Compound & Space group & System & Method & Result \\
\hline
Co$_3$Al$_2$O$_6$ & C2/m & - & r2SCAN+U & average volume per atom 9.5 Å3/atom \\
Zr$_2$Ni$_2$InSb & P$\bar{4}$m2 & H at an interstitial site & DFT-LDA & H binding energy (one added atom) 0.08 eV; effective volume of one added hydrogen atom 2.3 Å3; Δμ$_{tot}$ of the cell upon incorporation of a single H atom 0.00 μ_B \\